Computed values

Formula  Case  Theory  Remark  Minor principal strain imposed on the electrode to fit the film (positive in tension) [%]  Electrode ε1 (higher principal value, matched to film, tensile +) [%]
shorted BaTiO₃ FeCAP (P4mm phase, (001) orientation) with SrO-terminated SrRuO₃(001) on both sides  17 cation planes thick, ending in TiO2, at -2.2% biaxial strain, cubic perovskite SrRuO3 strained to fit the film, abrupt single-domain model  r2SCAN+rVV10  not checked against measurements  -1.1  -1.1
a shorted capacitor of polar (Pca21) ZrO2 (001) between N-ended VN(111) electrodes  8 cation planes thick, rock-salt VN strained to fit the film, abrupt single-domain model, polarization counted from cubic fluorite  r2SCAN+rVV10  not checked against measurements  4.8  5.0
capacitor stack at 0 V (film: wurtzite GaN (0001), both electrodes: B-terminated TiB₂ (0001))  8 cation planes thick, AlB2-type TiB2 strained to fit the film, abrupt single-domain model  r2SCAN+rVV10  not checked against measurements  5.2  5.2
wurtzite Al₀.₆₇Sc₀.₃₃N(0001) film sandwiched between two Pt(001) electrodes under short-circuit boundary conditions  8 cation planes thick, ordered alloy with zigzag chains of the rarer cation, fcc Pt strained to fit the film, abrupt single-domain model  r2SCAN+rVV10  not checked against measurements  1.3  5.8